{"compound": "monoclinic HfO2", "space_group": "P21/c", "system": "Re on Hf's site, net spin 1 μB at charge -4 and 0 μB at charge -5", "method": "HISS", "remark": "an unsure charge correction; such barriers missed their lab check, and real ones can be far lower", "classical barrier for electron capture at charge state -4 (configuration-coordinate diagram) [eV]": 0.01, "Marcus barrier for electron capture in charge state -4 [eV]": 0.01}